Computed values

formula & space group & case & functional & remark & defect formation energy at mid-gap [eV] & stable charge state q at midgap E_F [e] \\
\hline
GaAl3P4 & P-43m & In on Al's site, an ordered alloy, with the pure elements as reservoirs & rev-vdW-DF2 with HSE06 band edges & not checked against measurements & 1.09 & 0.00 \\